Simulation summary

LAK on r²SCAN geometries run on amorphous In-Ga-Zn-O (In:Ga:Zn = 5:1:3), In atom (bonded to 6 O; 2.61 Å from the defect) at interstitial H (charge +1; as a hydroxyl; nearest metals Ga at 2.5 Å, In at 2.6 Å, In at 2.6 Å, In at 2.9 Å and In at 3.1 Å) (remark: such values missed their lab check, which had only other elements; a learned potential made the glass) finished: quadrupole coupling C_Q of ¹¹⁵In = 115 MHz
DFT-HSE06 run on alpha-quartz SiO2, Na interstitial next to N at the O position, charge -1, spin 1/2, about C1 symmetry, nucleus: O with 2 Si at 1.60 to 1.66 Å, 1.66 Å from the atom with the most spin (remark: this charge is never the stable one) finished: net p spin on the atom (in its PAW sphere) = 0.017 electrons